β-Si₃N₄(0001) surface with 6.0 NH₂/nm² and 6.0 NH/nm², reaction N-H* + Hf(OtBu)4 → N-Hf(OtBu)3* + tBuOH (first ligand exchange), surface supercell of 1.50 nm² by r²SCAN+rVV10 -> Bader charge of the reacting N atom at the transition state -1.76 e, Bader charge of the reacting H atom at the transition state 0.56 e, Bader charge of the reacting Hf atom at the transition state 2.65 e, Bader charge of the reacting O atom at the transition state -1.23 e